Computed values

BH₂OC(CH₃)(CHC(CH₃)(O))(ads) on Ru(101̄5) | optB88-vdW//rev-vdW-DF2 (remark: the same calculation in rev-vdW-DF2 missed its lab check on binding energies) | harmonic free energy of adsorption at 10 Pa (200 °C) -1.56 eV | harmonic free energy of adsorption at 10 Pa (300 °C) -1.25 eV | harmonic free energy of adsorption at 10 Pa (400 °C) -0.94 eV
SiCl₃F on the Mo/Si-terminated (110) surface of tetragonal MoSi₂ | RPBE//rev-vdW-DF2 (remark: the same calculation in rev-vdW-DF2 missed its lab check on binding energies) | harmonic free energy of adsorption at 10 Pa (200 °C) 0.86 eV | harmonic free energy of adsorption at 10 Pa (300 °C) 1.11 eV | harmonic free energy of adsorption at 10 Pa (400 °C) 1.36 eV
MoF₃/Mo(110) | rev-vdW-DF2 (remark: this method missed its lab check on binding energies; some starts fell apart, so it may be short-lived) | harmonic free energy of adsorption at 10 Pa (200 °C) -2.86 eV | harmonic free energy of adsorption at 10 Pa (300 °C) -2.57 eV | harmonic free energy of adsorption at 10 Pa (400 °C) -2.29 eV
SiBr₂Cl₂* on TiSi₂(131) (C54 phase, Si/Ti termination, cell with a < b < c) | rev-vdW-DF2 (remark: this method missed its lab check on binding energies; some starts fell apart, so it may be short-lived) | harmonic free energy of adsorption at 10 Pa (200 °C) 0.40 eV | harmonic free energy of adsorption at 10 Pa (300 °C) 0.66 eV | harmonic free energy of adsorption at 10 Pa (400 °C) 0.91 eV